At the r2SCAN with independent particles and HSE06's gap, at long wavelengths level, Al1 Ga1 Sb2 (R3m, no. 160) shows a long-wave birefringence by independent particles of 0.022 and a long-wave refractive index by independent particles of 3.42. According to r2SCAN+rVV10 with independent particles and HSE06's gap, at long wavelengths, chalcopyrite silver aluminum telluride has a long-wave birefringence by independent particles of 0.032 and a long-wave refractive index by independent particles of 2.73.